Calculated properties

According to hybrid DFT (HSE06), Na2Hg2TeSe (space group C2/m) (remark: doubtful: it includes the strain energy of another functional's geometry) has a NaHgSe–NaHgTe mixing energy (C2/m endmembers as reference) of 3.276 meV/atom.